Ba2Al2O5 (P4/mmm), at 5 GPa
functional: vdW-DF2
conduction-band effective mass: 0.42 m₀

KMnCl3 (Pm-3m), -1% biaxial strain in the (111) plane
functional: r²SCAN+rVV10
remark: doubtful
conduction-band effective mass: 2.77 m₀

cubic Ti-Mn-Ir-Sn compound TiMnIrSn (F-43m)
functional: MVS
conduction-band effective mass: 0.63 m₀

SnGeSSe (Pm), +2.25% shear strain between [100] and [001]
functional: HLE16
conduction-band effective mass: 0.36 m₀

monoclinic AlGa2PS3 (Cm)
functional: LDA
remark: doubtful
conduction-band effective mass: 0.20 m₀

monoclinic AsSe2 (C2)
functional: GLLB-SC
conduction-band effective mass: 1.01 m₀

monoclinic calcium phosphide (Ca5P8) (C2/m)
functional: PBEsol
conduction-band effective mass: 0.47 m₀

rhombohedral AlYCO (R-3m), uniaxially strained by -0.8% along [11-20]
functional: MS0
remark: doubtful
conduction-band effective mass: 0.40 m₀